Computed values

Hf2GaN [P6_3/mmc] by GGA-PBEsol -> elastic constant C33 274.3 GPa, elastic constant C44 122.5 GPa, Poisson's ratio (Hill average) 0.241, longitudinal speed of sound in a polycrystal 5.097 km/s, transverse speed of sound in a polycrystal 2.979 km/s, elastic Debye temperature 397.7 K
Cu3Sn [P6_3/mmc], under biaxial strain of -1% in the (0001) plane by r²SCAN (remark: doubtful) -> density of states within about 0.2 eV of the Fermi level 0.282 states/eV per atom, energy relative to the unstrained cell 1.804 meV/atom